{"formula": "diamond cubic elemental silicon", "sg": "Fd-3m, #227", "case": "Bi–vacancy pair (VSi–BiSi), charge -1, spin 1, about C3v symmetry, nucleus: Si with 4 Si at 2.36 to 2.37 Å, 3.92 Å from the atom with the most spin, mean of 6 alike", "xc": "r2SCAN on HSE06 geometries", "atomic spin population (Voronoi partitioning) [electrons]": 0.029}
{"formula": "C-type yttrium sesquioxide", "case": "N-Al pair (NO–AlY), minimum-energy configuration at every charge state", "xc": "HSE", "remark": "the supercell may bias an open shell's anisotropy; not checked against measurements", "change in defect formation energy at -1.5% volumetric strain under hydrostatic deformation, charge state +2, Fermi level at the VBM [meV]": -57, "change in defect formation energy at +1.5% volumetric strain under hydrostatic deformation, charge state +2, Fermi level at the VBM [meV]": 37, "E_f(ε) − E_f(0) for charge state q = +2 with E_F at the VBM, biaxial strain ε = -2% in the (001) plane, most favorable orientation [meV]": -137, "E_f(ε) − E_f(0) for charge state q = +2 with E_F at the VBM, biaxial strain ε = +2% in the (001) plane, most favorable orientation [meV]": 66, "change in defect formation energy at -1% strain under uniaxial stress along [110] for charge state +2, most favorable orientation, Fermi level at the VBM [meV]": -99, "change in defect formation energy at +1% strain under uniaxial stress along [110] for charge state +2, most favorable orientation, Fermi level at the VBM [meV]": -38}
{"formula": "interstitial H in amorphous In-Sn oxide (In:Sn = 9:1)", "case": "16 sampled sites that can trap electrons, Fermi level at the conduction band minimum", "xc": "HSE06 (relaxed in HSE06)", "remark": "a learned potential made the glass; not checked against measurements", "percentage of sites with q = +1 as the lowest-energy charge state [%]": 100}
{"formula": "the reaction TiCpCl3* → TiCl3* + (Cp)* on Al-terminated γ-TiAl(110) precovered with 3.7 CH3CH(CH2)CH3 per nm²", "case": "1.37 nm² cell", "xc": "harmonic transition-state theory on RPBE//rev-vdW-DF2", "remark": "the surface itself rearranges; the layer rearranges into a higher form than its reference, and a lower one may exist; may include a further rebuilding of the surface; no saddle, and the path may rise further; may be too fast, as any rise to the separated fragments isn't counted; the reactant is unbound in this method, so this means little", "log10(k_1/s⁻¹), forward step, T = 200 °C": -26.0, "log10(k_1/s⁻¹), forward step, T = 300 °C": -19.4, "log10(k_1/s⁻¹), forward step, T = 400 °C": -14.7}
{"formula": "reaction Ni(iPr-amd)* → Ni* + iPr-amd* on Al-terminated Ni2Al3(10-11)", "case": "iPr-amd: N,N'-diisopropylacetamidinate", "xc": "rev-vdW-DF2", "remark": "this method puts whole depositions too far uphill", "ΔE_r (each adsorbed species calculated separately) [eV]": -0.15}
{"formula": "Q³ α-cristobalite SiO2(101) surface (4.9 SiOH nm⁻²)", "case": "loss peak (mostly the O-H stretch of weakly hydrogen-bonded OH bonded to Si; the higher in wavenumber of 2 such) in the infrared difference spectrum (after less before, reacting groups only, field normal to the surface, 20 cm-1 line width) of the step Ru(chd)(CO)3 → Ru(chd)(CO)2* + CO (chd = 1,3-cyclohexadiene), simulation cell of 1.6 nm²", "xc": "r2SCAN+rVV10", "remark": "not checked against measurements; the product may have lower forms", "loss of infrared intensity per cell, expressed as that of a single line of equal height [km/mol]": 4.2}
{"formula": "short-circuited TiN(111)/Pca2_1-Hf0.5Zr0.5O2(001)/TiN(111) heterostructure with each electrode terminated by its Ti plane", "case": "8 cation planes thick, ordered alloy, rock-salt TiN strained to fit the film, abrupt single-domain model, polarization counted from cubic fluorite, with V in place of all the outermost cations and 1/2 O added for each outermost cation at its top interface, polarized away from the top interface", "xc": "r2SCAN+rVV10", "remark": "not checked against measurements; some inner layers became distorted", "P_z(mid-film structure) − P_z(cubic fluorite) at zero field [μC/cm²]": 33.4, "out-of-plane strain ε_33 at the film's midplane (reference: bulk at the same in-plane lattice) [%]": 0.5}
{"formula": "S at the Se site of monolayer GeSe in its puckered, phosphorene-type phase (free-standing)", "xc": "r2SCAN+rVV10", "stable defect charge q (E_F = midgap) [e]": 0.00}
{"formula": "HfZrO4", "sg": "Pc", "case": "Al on Hf's site next to La on Zr's site, polar orthorhombic phase, Hf and Zr in alternate (001) planes, charge -1, spin 1/2, about C1 symmetry, nucleus: O with 1 Al at 1.87 Å, 1 O at 2.11 Å, 1 Zr at 2.14 Å and 1 La at 2.50 Å, with the most spin", "xc": "PBEsol on HSE06 geometries", "remark": "this charge is never the stable one", "Fermi contact hyperfine coupling a_iso of ¹⁷O [MHz]": -38.2, "electron–nuclear dipolar coupling constant T for ¹⁷O (A∥ = A_iso + 2T) [MHz]": -67.1, "¹⁷O quadrupole coupling constant [MHz]": -6.07, "atomic spin population (Voronoi partitioning) [electrons]": 0.432}
{"formula": "an extra Cl atom in amorphous Ru37Ta37N26", "case": "mean over cells, no tunneling", "xc": "PBEsol + harmonic transition-state theory on rescaled r2SCAN geometries and vibrations", "remark": "not checked against measurements; a most stable site has a host atom moved to another place, and a lower one may have been missed; an unconverged hop may be higher; a site's energy may be too low, if the glass itself settled; leaves out a cell with no converged saddle; for H in metallic glasses such barriers are mostly above the measured ones; a learned potential made the glass; may be off by several orders of magnitude", "common logarithm of the diffusion coefficient D (m² s⁻¹) at 25 °C": -62.1, "common logarithm of the diffusion coefficient D (m² s⁻¹) at 100 °C": -51.1, "common logarithm of the diffusion coefficient D (m² s⁻¹) at 400 °C": -31.5}
{"formula": "pristine anatase TiO2(101)", "case": "ordered monolayer of the carboxylic acid C12H24O3 (R-COOH → RCOO* + H*, R = 11-hydroxyundecyl, H* on a surface anion), surface density 2.58 molecules per nm², 1 in each cell", "xc": "rev-vdW-DF2", "remark": "this kind of calculation missed its lab check; such changes were mostly too negative", "ΔWF upon coating (vacuum-level offset, band bending not included) [eV]": -1.26}
{"formula": "one Cl atom on free-standing graphene with a divacancy whose 4 rim atoms are replaced by N and O in turn", "case": "at the maximum of the minimum-energy path through the sheet", "xc": "HSE06-D3(BJ) on r2SCAN+rVV10 geometries", "remark": "bonds of the sheet break open", "net spin moment [μ_B]": 1}
{"formula": "amorphous indium zinc oxide with an atomic In:Zn ratio of 2:1", "case": "O atom (bonded to 4 Zn; 2.56 Å from the defect) at an O vacancy holding two H (charge +2; as one H on metal and a hydroxyl; the missing O was bonded to 2 In and 2 Zn; nearest metals Zn at 2.2 Å, In at 2.2 Å, Zn at 2.3 Å, In at 2.6 Å and In at 2.9 Å)", "xc": "HSE06 on r2SCAN geometries", "remark": "such values missed their lab check; a learned potential made the glass; includes a lasting rearrangement of the glass", "¹⁷O quadrupole coupling constant (C_Q) [MHz]": -0.61}
{"formula": "surface dissociation step CH3CH2NH2* + * → CH2CH2NH2* + H* on Co/Si-terminated CoSi2(110)", "xc": "harmonic transition-state theory on RPBE//rev-vdW-DF2", "log10(k_1/s⁻¹), forward step, T = 200 °C": 0.2, "log10(k_1/s⁻¹), forward step, T = 300 °C": 2.3, "log10(k_1/s⁻¹), forward step, T = 400 °C": 3.7, "300 °C reverse rate constant per site at unit coverages, log10(k/s⁻¹)": 4.7, "reactive sticking coefficient at 300 °C (log10)": -10.7}
{"formula": "amorphous mixed oxide of indium, gallium and zinc in the atomic proportions 1:4:1", "case": "O atom (bonded to 2 Ga and 1 Zn; 3.65 Å from the defect) at interstitial H (charge -1; as a hydroxyl; nearest metals Zn at 2.7 Å, In at 2.7 Å, In at 3.1 Å, Zn at 3.2 Å and Ga at 3.3 Å)", "xc": "r²SCAN", "remark": "not checked against measurements; a learned potential made the glass; metals trap two of the electrons, and in HSE06 such forms are almost never as stable as charge +1; without the cell's charged background, about 0.2 eV higher per unit of positive charge; with the core hole its sign may differ", "O 1s binding energy shift without final-state effects, relative to the O average in the defect-free film [eV]": -0.25, "initial-state ΔBE(O 1s) vs. the same atom without the defect [eV]": 0.05}
{"formula": "2H-MoTe2 (P63/mmc) substitutionally doped with phosphorus to 4.1×10²⁰ cm⁻³ (1.56% of the tellurium sites)", "case": "bulk layered compound, periodic impurities in the neutral charge state, lattice vectors from r2SCAN+rVV10 before doping, SOC off", "xc": "TASK on r2SCAN+rVV10 geometries", "remark": "not checked against measurements; its carriers are neither clearly free nor bound; the valence band edge is ill-defined", "theoretical minority-spin in-gap impurity band centroid above the valence band edge [eV]": 0.28, "theoretical lower edge of the minority-spin impurity band in the gap relative to the VBM [eV]": 0.26, "theoretical in-gap IB maximum, E_max − E_v (minority spin) [eV]": 0.31, "fractional occupancy of the in-gap impurity band in the minority-spin channel [%]": 1, "degree of localisation on P of the minority-spin impurity band in the gap [%]": 16, "degree of localisation of the minority-spin in-gap impurity band on the atoms neighbouring P [%]": 21}
{"formula": "Os2Al3", "sg": "I4/mmm, #139", "case": "substrate-free layer, 0.67 nm thick, parallel to the (101) plane, 11-layer slab, Al-terminated on both sides, outermost Al–Al interlayer spacing 0.59 Å before relaxation, transport along [010] at 300 K", "xc": "RPBE on rescaled r2SCAN geometries", "remark": "not checked against measurements", "G_ball/W (ΔE_F = -0.2 eV) [G₀/nm]": 4.76, "G_ball/W (ΔE_F = -0.1 eV) [G₀/nm]": 6.04, "G_ball/W (ΔE_F = +0.1 eV) [G₀/nm]": 4.17, "G_ball/W (ΔE_F = +0.2 eV) [G₀/nm]": 3.91}
{"formula": "vanadium disilicide", "sg": "P6222, #180", "case": "S_i diffusion, kick-out path with S replacing Si, parallel to [001], the direction of lowest diffusivity", "xc": "PBEsol + harmonic transition-state theory on rescaled r2SCAN geometries and vibrations", "remark": "not checked against measurements; an unconverged hop may be higher; most of the impurity would be trapped at vacancies, so a measured diffusivity would be lower; reaching this path from the most stable site may cost more", "log₁₀[D(100 °C)/(m² s⁻¹)]": -16.0, "log₁₀[D(400 °C)/(m² s⁻¹)]": -11.6, "log₁₀[D(800 °C)/(m² s⁻¹)]": -9.6, "apparent activation energy of the diffusion coefficient at 400 °C [eV]": 0.72, "log₁₀ of the diffusivity prefactor in m²/s at 400 °C": -6.2}
{"formula": "*CH3CH2OH → *CH3CH2O + *H on CH2CHCH2*-precovered Mo(110), 2.7 CH2CHCH2* nm⁻²", "case": "A = 1.12 nm²", "xc": "optB88-vdW//rev-vdW-DF2", "remark": "the same calculation in rev-vdW-DF2 missed its lab check on clean surfaces' barriers", "reaction barrier measured from the adsorbed reactant [eV]": 0.25, "E_TS − E(separately adsorbed products) [eV]": 1.85, "transition-state energy relative to that on the clean surface, both referenced to the gas phase [eV]": 0.19}
{"formula": "Si-Br bond cleavage in Si(SiH3)3-Br (cluster model of halogen-etched Si) by aqueous OH⁻", "case": "with 4 extra water molecules treated explicitly, 1 mol L⁻¹ etchant, direct pathway involving no adduct", "xc": "LC-ωPBE-D3(BJ)/SMD//B3LYP-D4", "remark": "this method missed its lab check", "G(reactant complex) − G(separated reactants) at 25 °C [kJ mol⁻¹]": 31.3, "ΔG_PC relative to isolated reactants (T = 25 °C) [kJ mol⁻¹]": -80.6}
{"formula": "wurtzite aluminium nitride", "case": "Sc-Ca pair (ScAl–CaAl), charge 0, spin 1/2, about C1 symmetry, nucleus: N with 3 Al at 1.90 to 1.93 Å and 1 Ca at 2.23 Å, with the most spin", "xc": "HSE", "spin-up minus spin-down p occupation in the atom's PAW sphere [electrons]": 0.493}
{"formula": "one Ga atom on free-standing monolayer 1T-HfSe2 with two Se vacancies, one in each face and as close as they can be", "xc": "r2SCAN+rVV10", "remark": "this method missed its lab check; may not be converged; the empty opening is metastable", "energy at the penetration transition state, referenced to the free atom [eV]": -2.51, "energy relative to bulk Ga at the transition state for passing through [eV]": 0.52, "energy of the penetration transition state referenced to the adatom on the pristine sheet [eV]": -0.34}
{"formula": "amorphous In-Zn oxide (In:Zn = 5:1)", "case": "In atom (with a share of the trapped electrons; neighbours O at 2.13, 2.18, 2.29 and 2.38 Å; nearest metal In at 2.83 Å; 3.25 Å from the defect) at interstitial H (charge -1; as a hydroxyl; nearest metals In at 2.4 Å, Zn at 2.5 Å, In at 2.7 Å, In at 2.9 Å and In at 2.9 Å)", "xc": "r2SCAN ΔSCF", "remark": "not checked against measurements; a learned potential made the glass; it may ionize in a larger cell; metals trap two of the electrons, and in HSE06 such forms are almost never as stable as charge +1; without the cell's charged background, about 0.2 eV higher per unit of positive charge", "In 3d core-level binding energy shift relative to the In average in the defect-free film [eV]": -0.12}
{"formula": "alpha-aluminum(III) oxide", "case": "H-Zr pair (H_i–Zr_Al), charge -2, spin 1, about C3 symmetry, nucleus: H with 1 Al at 1.61 Å and 1 Zr at 1.78 Å, part of the defect, 1.78 Å from the atom with the most spin", "xc": "r2SCAN on HSE06 geometries", "¹H Fermi contact coupling [MHz]": -15.1, "¹H anisotropic hyperfine constant b (A∥ = a + 2b) [MHz]": 5.33, "atomic spin population (Voronoi partitioning) [electrons]": 0.127}
{"formula": "Si3N4 on the polar faces of Al0.25Ga0.75N", "case": "N atom (bonded to 1 H at 1.01 Å, 1 Al at 1.90 Å and 2 Ga at 1.95 Å; bonded to the added H; 1.5 Å into the Al0.25Ga0.75N from the interface at the metal face (0001) of Al0.25Ga0.75N) at interstitial H (charge +1; 1.4 Å into the Al0.25Ga0.75N from the interface at the metal face (0001) of Al0.25Ga0.75N) in a stack", "xc": "PBEsol ΔSCF on HSE06 geometries", "remark": "atoms' shifts narrowly missed their lab check; one small model of the interface", "N 1s CLS vs. the mean BE in the defect-free Al0.25Ga0.75N interior [eV]": 1.06, "ΔE_init(N 1s) relative to the mean binding energy inside defect-free Al0.25Ga0.75N [eV]": 0.61, "total N 1s BE shift minus its initial-state part (ref. mean line inside defect-free Al0.25Ga0.75N) [eV]": 0.45}
{"formula": "tetragonal HfO2:Mg,Nb (P42/nmc, 3.12% Mg and 6.25% Nb relative to all cations)", "case": "fully relaxed, single Hf29Nb2MgO64 SQS", "xc": "DFT-LDA", "remark": "not checked against measurements", "shortest edge length of the pseudo-cubic unit cell [angstrom]": 4.997, "middle pseudocubic lattice parameter [angstrom]": 4.998, "longest pseudocubic lattice parameter [angstrom]": 5.100}
{"formula": "bare hexagonal La2O3(0001) surface", "case": "surface O atom (bonded to H and 3 La; 0.5 Å above the adsorbate-free surface's top heavy atom) beside reacted H2S (split into SH (on La) and H (on O)), adsorbate coverage of 0.83 per nm²", "xc": "r2SCAN+rVV10", "remark": "other products may be lower", "O–H bond length [angstrom]": 0.96, "shortest O–La bond length [angstrom]": 2.58, "d_max(O–La) [angstrom]": 2.60}
{"formula": "dinickel silicide", "sg": "Pnma, #62", "case": "randomly distributed Si vacancies, 12.0 per 100 lattice sites, i.e. 36% of the Si sublattice, ferromagnetic initialization", "xc": "GGA-PBEsol", "remark": "the lattice partly rebuilt itself on relaxing; not fully relaxed", "approximate relative contribution of silicon to the PDOS at E_F [%]": 3, "approximate relative contribution of nickel to the PDOS at E_F [%]": 97}
{"formula": "initial complex formed between TiI4 and CH3CH2OH in the gas phase before protolytic cleavage to Ti(CH3CH2O)I3 and HI", "case": "in the singlet electronic state", "xc": "ωB97M-V//ωB97X-D3(BJ)", "remark": "not checked against measurements", "H − H(separated reactants) at 298 K [kJ mol⁻¹]": -49.3}
{"formula": "cubic scandium sesquioxide", "sg": "Ia-3, #206", "case": "vacant O site (VO), spin state with total moment 1 μB for defect charge +1 and 0 μB for defect charge 0", "xc": "HISS", "configuration-coordinate difference ΔQ between the q = +1 and q = 0 equilibrium geometries [amu^½ Å]": 1.50, "largest atomic displacement between the +1 and 0 charge states [angstrom]": 0.10}
{"formula": "layer of (100)-oriented o-Hf0.5Zr0.5O2 with an amorphous SiO2 underlayer", "case": "Hf atom (bonded to 7 O at 1.98 to 2.68 Å and 1 H at 2.04 Å; bonded to the added H; 0.8 Å into the orthorhombic Hf0.5Zr0.5O2 from the interface) at an O vacancy with added H (charge +1; 0.8 Å into the orthorhombic Hf0.5Zr0.5O2 from the interface) in a stack", "xc": "PBEsol ΔSCF on HSE06 geometries", "remark": "atoms' shifts narrowly missed their lab check; one small model of the interface; the alloy is an ordered stand-in; the frozen core made Hf's shifts 21% too large in test molecules", "Hf 4f CLS referenced to the mean line inside the orthorhombic Hf0.5Zr0.5O2 without the defect [eV]": 0.62, "initial-state (ground-state) contribution to the Hf 4f CLS vs. the mean line in pristine orthorhombic Hf0.5Zr0.5O2 [eV]": 0.56, "screening part of the Hf 4f XPS chemical shift, measured from the mean line position within the orthorhombic Hf0.5Zr0.5O2 with the defect absent [eV]": 0.06}
{"formula": "interstitial H near the amorphous SiO2/β-Ga2O3(-201) interface", "case": "on the a-SiO2 side, 1.6 Å from interface 2, bonds: 1 O at charge +1, 1 Ga at charge -1", "xc": "HSE", "remark": "one site in one model; not converged with the cell's size; its depth differs with its charge; this method missed its lab check; includes rebonding", "configuration-coordinate difference ΔQ between the +1 and -1 charge states [amu^½ Å]": 22.5}